First-principles data

hybrid DFT (HSE06) run on Al3Sb2As (space group Cmcm, orthorhombic) finished: calculated band gap Eg = 0.00 eV
PBEsol+DMFT run on CoCu3 (space group P-6m2, hexagonal) finished: calculated band gap Eg = 0.00 eV
hybrid DFT (HSE06) run on ScZr2Au6 (space group C2/m) finished: calculated band gap Eg = 0.00 eV
hybrid DFT (HSE06) run on Ta3Nb2Au (space group Cmmm, orthorhombic) finished: calculated band gap Eg = 0.00 eV
HSE06+D3(BJ) run on NbMoS2Se2 (space group Cm, monoclinic), 2D form, layer count 2 finished: calculated band gap Eg = 0.00 eV
hybrid DFT (HSE06) run on AcOCl (space group P4/nmm), (100) surface, 4.2 Å film finished: calculated band gap Eg = 5.57 eV
HISS run on La4Co3NiO10 (space group P-1) finished: calculated band gap Eg = 3.23 eV
hybrid DFT (HSE06) run on ZrTaC2 (space group P4/nmm, tetragonal) finished: calculated band gap Eg = 0.00 eV
DFT (PBEsol) run on Fr5AuBr4(1 0 0) slab (space group I4/mmm, tetragonal), t_film = 5.2 Å finished: calculated band gap Eg = 3.07 eV
DFT (PBEsol) run on AgZn2Ga (space group P4/mmm), (110) surface, 7.2 Å film finished: calculated band gap Eg = 0.00 eV
hybrid DFT (HSE06) run on CuBiO3 (space group Pnma, orthorhombic) (remark: doubtful) finished: calculated band gap Eg = 0.21 eV
hybrid DFT (HSE06) run on Ba2Si (space group Pnma, orthorhombic) finished: calculated band gap Eg = 0.34 eV
hybrid DFT (HSE06) run on Fe2Co2Al7 (space group C2/m, monoclinic) finished: calculated band gap Eg = 0.00 eV
hybrid DFT (HSE06) run on MgSc4Al5 (space group P4/mmm), (110) surface, 4.5 Å film finished: calculated band gap Eg = 0.00 eV
hybrid DFT (HSE06) run on ScSe2, (001) film, about 10 Å thick, with S for the outermost Se finished: calculated band gap Eg = 1.96 eV
DFT (r2SCAN) run on Ge9C, (010)-oriented slab, about 8 Å thick, with silicon in place of the outermost germanium (remark: doubtful: so small a gap may close between the k-points) finished: calculated band gap Eg = 0.08 eV